Calculated properties

compound  space group  theory  remark  harmonic mean of the directional hole effective masses [m₀]
NbTaSc₂O₈  P2  r²SCAN  doubtful  2.416